Computed values

Hf at the bcc Mo Σ5 (310)[001] symmetric tilt GB, one solute atom per 0.78 nm² by r2SCAN (remark: this method missed its lab check) -> segregation energy from a substitutional site in bulk Mo (negative if bound) (most stable site) -0.30 eV